Simulation summary

Task: estimate the GGA-PBEsol result for vacancy-compensated Sc-doped Pca2₁ Hf$_{0.5}$Zr$_{0.5}$O$_{2}$, Sc on 6.25% of cation sites and vacancies on 1.56% of O sites (polar-phase (001) in-plane lattice, ε$_{∥}$ = -3%, this phase in its lowest-energy epitaxial orientation, single quasirandom Hf$_{15}$Zr$_{15}$Sc$_{2}$O$_{63}$ supercell) (remark: not checked against measurements).
Answer: smallest pseudocubic lattice constant 4.883 Å, b$_{pc}$ (a$_{pc}$ ≤ b$_{pc}$ ≤ c$_{pc}$) 5.076 Å and max(a$_{pc}$, b$_{pc}$, c$_{pc}$) 5.296 Å

Task: estimate the r²SCAN on r²SCAN+rVV10 geometries result for a surface Zn atom (bonded to 3 O, and to N of the adsorbate; 1.7 Å below the adsorbate-free surface's top heavy atom) beside intact adsorbed N2O on bare non-crystalline InGaZnO$_{4}$ (surface coverage 0.86 nm⁻²) (remark: one small patch, and a learned potential made the glass).
Answer: Q$_{Bader}$ of Zn (ground state) 1.31 e and q$_{Bader}$(Zn) with the core hole (hole charge included) 1.91 e